Simulation summary

wolframite-type GaTaO4 [P2/c] by HSE => formation enthalpy -2.53 eV atom⁻¹
hexagonal WMo₂Ru₃ [P-6m2] by SevenNet-0 (machine-learned potential) => formation enthalpy 0.01 eV atom⁻¹
monoclinic Mg₂Hg₅STe₆ [Cm] by vdW-DF-cx (remark: doubtful: it includes the strain energy of another functional's geometry) => formation enthalpy -0.36 eV atom⁻¹
cubic Cr₃Ni [Pm-3n] by GGA-PBEsol => formation enthalpy 0.05 eV atom⁻¹
tetragonal PdIn₃Bi₃ [I4mm] by PET-OMAD-S (machine-learned potential) => formation enthalpy -0.08 eV atom⁻¹
YFe2C6 [P-31m] by SCAN+rVV10 (remark: doubtful: the cell's symmetry or starting geometry may have kept it from a lower structure) => formation enthalpy 1.16 eV atom⁻¹
orthorhombic TiRh [Pmma] by r2SCAN+SOC => formation enthalpy -0.82 eV atom⁻¹; vs experiment: TiRh (phase not stated): formation enthalpy -143 kJ/mol (calorimetry at 1400 K, high-temperature mixing calorimetry)
trigonal In₃Se₂S [P3m1] by HSE06+D3(BJ) => formation enthalpy -0.63 eV atom⁻¹
monoclinic Cd₃Zn₂STe₄ [Cm] by HSE => formation enthalpy -0.63 eV atom⁻¹
cubic AuCuGaAl [F-43m] by PET-OMat-S (machine-learned potential) => formation enthalpy -0.08 eV atom⁻¹
trigonal Ca₃Mg₆BiSb₂As₃ [P31m] by PET-MAD-S 1.6 (machine-learned potential) => formation enthalpy -0.96 eV atom⁻¹
Sr2Mg2SiGe [P21/m] by GGA-PBEsol => formation enthalpy -0.50 eV atom⁻¹
orthorhombic Al₄ZrGeS₁₀ [Amm2] by r²SCAN => formation enthalpy -1.01 eV atom⁻¹
rhombohedral La₄Ti₃O₁₂ [R-3] by TM => formation enthalpy -3.50 eV atom⁻¹
orthorhombic Lu₉ZnGa₂ [Cmmm] by HSE => formation enthalpy -0.27 eV atom⁻¹
monoclinic Ti₄Co₂CuIn₄ [P2/m] by GGA-PBEsol => formation enthalpy -0.27 eV atom⁻¹
monoclinic Na₄Ba₂SrCaBi₄ [C2/m] by AM05 (remark: doubtful: it includes the strain energy of another functional's geometry) => formation enthalpy -0.74 eV atom⁻¹
trigonal SnSi₉C₂ [P3m1] by DFT-LDA (remark: doubtful: it includes the strain energy of another functional's geometry) => formation enthalpy 0.67 eV atom⁻¹
monoclinic YLuCl₂Br₄ [C2] by DFT-LDA (remark: doubtful: it includes the strain energy of another functional's geometry) => formation enthalpy -2.26 eV atom⁻¹
rhombohedral ScInSeTe₂ [R-3m] by mBEEF (remark: doubtful: it includes the strain energy of another functional's geometry) => formation enthalpy -0.87 eV atom⁻¹
rhombohedral Lu₃Ga₂Al₂N₇ [R3m] by GGA-PBEsol => formation enthalpy -1.12 eV atom⁻¹
Ba2IrPtSe6 [Fm-3m] by r²SCAN => formation enthalpy -0.79 eV atom⁻¹
tetragonal BaAu₂F₁₂ [P-4m2] by rev-vdW-DF2 => formation enthalpy -1.56 eV atom⁻¹
Cu2HgSiS3Se [Cm] by MACE-MPA-0 (machine-learned potential) => formation enthalpy -0.37 eV atom⁻¹
hexagonal GdHgGa [P6₃/mmc] by r²SCAN => formation enthalpy -0.56 eV atom⁻¹
tetragonal K₂FeFCl₄ [P4/mmm] by DFT-LDA (remark: not the ground state; doubtful: it includes the strain energy of another functional's geometry) => formation enthalpy -1.76 eV atom⁻¹
monoclinic Ca₃SnGe₅P₆ [Cm] by SCAN (remark: doubtful: it includes the strain energy of another functional's geometry) => formation enthalpy -0.49 eV atom⁻¹
rhombohedral KSc₂NbO₆ [R3] by HSE (remark: doubtful: it includes the strain energy of another functional's geometry) => formation enthalpy -3.12 eV atom⁻¹
tetragonal Mg₂LiAlTe₄ [I-42m] by GGA-PBEsol => formation enthalpy -0.74 eV atom⁻¹
AlB5N4P2 [P-6m2] by rVV10 => formation enthalpy -0.11 eV atom⁻¹
orthorhombic Ti₄Pt₂Si₃Ge [Amm2] by HSE => formation enthalpy -0.93 eV atom⁻¹
tetragonal AgNaIn₂Te₄ [I-42m] by r²SCAN => formation enthalpy -0.53 eV atom⁻¹